Computed values

Q: What does DFT-PBEsol give for TiCrMo<sub>2</sub>C<sub>2</sub>N<sub>2</sub> (P-3m1)?
A: The DOS within ~0.4 eV of E<sub>F</sub> is 0.459 states/eV per atom, the electron spin polarization in an energy window around E<sub>F</sub> is -1.34 % and the largest local spin magnetic moment μ<sub>spin</sub> is 0.277 Bohr magnetons.

Q: What does DFT-PBEsol give for Cd4La3CePd8 (R-3m)?
A: The DOS within ~0.4 eV of E<sub>F</sub> is 1.280 states/eV per atom.

Task: estimate the WC result for Nb<sub>4</sub>WCr<sub>3</sub>N<sub>4</sub> (Amm2).
Answer: DOS within ~0.4 eV of E<sub>F</sub> 0.376 states/eV per atom

Q: What does v2-sregTM give for Cd<sub>4</sub>MnPd<sub>5</sub> (P4/mmm) (NM calculation)?
A: The DOS within ~0.4 eV of E<sub>F</sub> is 0.703 states/eV per atom.

Q: What does rev-vdW-DF2 give for BiS (P-3m1) (+2.4% shear strain between [1-100] and [0001]) (remark: doubtful)?
A: The DOS within ~0.4 eV of E<sub>F</sub> is 0.162 states/eV per atom.

Task: estimate the r2SCAN-L result for CuVO<sub>3</sub> (Im-3) (+1.6% (111) biaxial strain, out-of-plane dimension fixed).
Answer: DOS within ~0.4 eV of E<sub>F</sub> 0.590 states/eV per atom

Task: estimate the DFT (LDA) result for Ag4Sn3Se8 (R-3m).
Answer: DOS within ~0.4 eV of E<sub>F</sub> 0.321 states/eV per atom

Q: What does WC give for BaHg<sub>2</sub> (Imma)?
A: The DOS within ~0.4 eV of E<sub>F</sub> is 0.728 states/eV per atom.

Task: estimate the DFT-PBEsol result for HfZrTi<sub>2</sub>Ni<sub>4</sub>Si<sub>4</sub> (Cm).
Answer: DOS within ~0.4 eV of E<sub>F</sub> 0.699 states/eV per atom

Task: estimate the OFR2 result for Ni3Se4 (Fd-3m) (+1.5% biaxial strain in the (001) plane, other dimensions held).
Answer: DOS within ~0.4 eV of E<sub>F</sub> 0.659 states/eV per atom

Task: estimate the vdW-DF-C09 result for CuInSe<sub>2</sub> (Cmmm) (P2/m configuration, 67% heteroatomic pairs).
Answer: DOS within ~0.4 eV of E<sub>F</sub> 0.379 states/eV per atom

Q: What does DFT-PBEsol give for Ta<sub>4</sub>NiCu<sub>3</sub>Al<sub>4</sub> (Amm2) (at 10 GPa)?
A: The DOS within ~0.4 eV of E<sub>F</sub> is 0.741 states/eV per atom.

Task: estimate the DFT-r2SCAN result for CuAsSe<sub>4</sub> (I4<sub>1</sub>md).
Answer: DOS within ~0.4 eV of E<sub>F</sub> 0.684 states/eV per atom

Task: estimate the DFT-PBEsol result for Zr<sub>10</sub>MnW (P-1).
Answer: DOS within ~0.4 eV of E<sub>F</sub> 1.277 states/eV per atom, G<sub>VRH</sub> 36.69 GPa, aggregate Young's modulus Y (VRH) 98.60 GPa, VRH Poisson's ratio 0.344, polycrystalline longitudinal sound velocity 4.451 km/s and polycrystalline transverse sound velocity 2.172 km/s

Q: What does DFT-PBEsol give for Ni<sub>8</sub>PdAuSn<sub>2</sub> (P-1)?
A: The DOS within ~0.4 eV of E<sub>F</sub> is 1.312 states/eV per atom.

Q: What does DFT-r2SCAN give for Ti<sub>3</sub>TaC<sub>3</sub> (Cmcm)?
A: The DOS within ~0.4 eV of E<sub>F</sub> is 0.344 states/eV per atom.

Q: What does vdW-DF-C09 give for Ti<sub>5</sub>CrMn<sub>6</sub> (Immm) (at 10 GPa)?
A: The DOS within ~0.4 eV of E<sub>F</sub> is 0.873 states/eV per atom.

Task: estimate the DFT-r2SCAN result for LuV4Cu3O12 (Im-3).
Answer: DOS within ~0.4 eV of E<sub>F</sub> 0.340 states/eV per atom, electron spin polarization in an energy window around E<sub>F</sub> 98.65 % and largest local spin magnetic moment μ<sub>spin</sub> 0.920 Bohr magnetons

Task: estimate the DFT-HSE06 result for La3TiSb5 (P63/mcm) (-3% uniaxial strain along [11-20]) (remark: doubtful).
Answer: DOS within ~0.4 eV of E<sub>F</sub> 0.248 states/eV per atom

Task: estimate the LAK result for Sr2Ni4Mg3Zn3 (Cmmm).
Answer: DOS within ~0.4 eV of E<sub>F</sub> 0.481 states/eV per atom

Q: What does DFT-PBEsol give for Hf<sub>6</sub>GaAs<sub>2</sub> (P3)?
A: The DOS within ~0.4 eV of E<sub>F</sub> is 0.411 states/eV per atom.

Q: What does GAM give for MnIrCoAl (P4<sub>2</sub>22)?
A: The DOS within ~0.4 eV of E<sub>F</sub> is 0.871 states/eV per atom, the electron spin polarization in an energy window around E<sub>F</sub> is -8.00 % and the largest local spin magnetic moment μ<sub>spin</sub> is 3.575 Bohr magnetons.

Task: estimate the rev-vdW-DF2 result for As8Te3 (R-3m) (at 1 GPa) (remark: doubtful: the k-mesh, or the interpolation on it, may be too coarse).
Answer: DOS within ~0.4 eV of E<sub>F</sub> 0.213 states/eV per atom

Task: estimate the DFT-r2SCAN result for La<sub>2</sub>ScNi<sub>9</sub> (R-3m) (keeping the La<sub>2</sub>YNi<sub>9</sub> lattice).
Answer: DOS within ~0.4 eV of E<sub>F</sub> 0.967 states/eV per atom

Q: What does N12 give for Nb4Ru3PtSi8 (I-42m)?
A: The DOS within ~0.4 eV of E<sub>F</sub> is 0.616 states/eV per atom.

Task: estimate the AM05 result for Sc<sub>3</sub>Ti<sub>5</sub>P<sub>8</sub> (R-3m).
Answer: DOS within ~0.4 eV of E<sub>F</sub> 0.527 states/eV per atom

Q: What does rev-vdW-DF2 give for Nb<sub>4</sub>Se<sub>3</sub>S<sub>5</sub> (P3m1)?
A: The DOS within ~0.4 eV of E<sub>F</sub> is 0.553 states/eV per atom.

Task: estimate the DFT-PBEsol result for RuAuCd<sub>2</sub>In<sub>2</sub> (P4/mmm) (remark: doubtful).
Answer: DOS within ~0.4 eV of E<sub>F</sub> 0.526 states/eV per atom

Q: What does DFT-HSE06 give for Ti<sub>2</sub>FePd<sub>9</sub> (P4/mmm) ([001], [100] shear strain component = +4.5%)?
A: The DOS within ~0.4 eV of E<sub>F</sub> is 0.301 states/eV per atom, the electron spin polarization in an energy window around E<sub>F</sub> is -5.89 %, the largest local spin magnetic moment μ<sub>spin</sub> is 3.751 Bohr magnetons, the ΔE vs. the undeformed cell is 6.101 meV atom⁻¹ and the shear stress is 4.691 GPa.

Q: What does vdW-DF2 give for CaMoO3 (I4/mcm)?
A: The DOS within ~0.4 eV of E<sub>F</sub> is 0.580 states/eV per atom.

Task: estimate the LAK result for MnFe<sub>5</sub>Al<sub>6</sub> (P4/mmm) ([110], [001] shear strain component = +3.38%).
Answer: DOS within ~0.4 eV of E<sub>F</sub> 0.698 states/eV per atom, electron spin polarization in an energy window around E<sub>F</sub> -54.62 % and largest local spin magnetic moment μ<sub>spin</sub> 3.198 Bohr magnetons

Task: estimate the DFT-HSE06 result for CaVSe<sub>3</sub> (Pnma).
Answer: DOS within ~0.4 eV of E<sub>F</sub> 0.160 states/eV per atom, electron spin polarization in an energy window around E<sub>F</sub> 46.94 % and largest local spin magnetic moment μ<sub>spin</sub> 1.830 Bohr magnetons